Calculated properties

## Ba2RhCu (space group P63/mmc)
r²SCAN+rVV10 results
plasma frequency: 2.05 eV
rms Fermi velocity: 4.24 ×10⁵ m/s
resistivity times mean free path: 52.3 ×10⁻¹⁶ Ω m²
lowest plasma frequency: 1.76 eV
highest plasma frequency: 2.51 eV
resistivity times mean free path along best axis: 35.9 ×10⁻¹⁶ Ω m²